Computed values

Q: What does RPBE//rev-vdW-DF2 give for Ru(acac)2(CO)2(ads) → Ru(CH3C(O)CHC(CH2)O)(acac)(CO)2(ads) + H(ads) on O-precovered Ru(0001) (5.0 O/nm²) (1.59 nm² cell, acac: acetylacetonate) (remark: the reactant is unbound in this method, so this means little)?
A: The activation barrier from the adsorbed reactant is 0.20 eV.

Q: What does RPBE//rev-vdW-DF2 give for H loss from cyclo[CCCHCH(O)CHCH]* to the surface, giving cyclo[CCCHCCH(O)CH]* + H*, on Ir(100)?
A: The activation barrier from the adsorbed reactant is 1.50 eV.

Task: estimate the rev-vdW-DF2 result for the dissociation of adsorbed CCCHCHCO into adsorbed CCHCHCC and O on Rh(100) (remark: this method missed its lab check).
Answer: activation barrier from the adsorbed reactant 1.16 eV

Q: What does r2SCAN+rVV10//rev-vdW-DF2 give for the reaction CH3OH* → CH2OH* + H* on Mo(321) precovered with 7.2 Cl per nm² (1.11 nm² cell) (remark: the same calculation in rev-vdW-DF2 missed its lab check on clean surfaces' barriers)?
A: The activation barrier from the adsorbed reactant is 1.37 eV, the reverse activation barrier from the separately adsorbed products is 1.40 eV, the energy of the transition state relative to the gas-phase reactant is 0.22 eV and the energy of the transition state less that on the clean surface, both relative to the gas is 0.73 eV.